Computed values

Ba2Pt2InPbGe4 [P4mm]
functional: rev-vdW-DF2
calculated bandgap energy: 0.00 eV

Co4ZrNbGe4 [Cmmm]
functional: GGA-PBEsol
atomic volume: 13.8 Å³/atom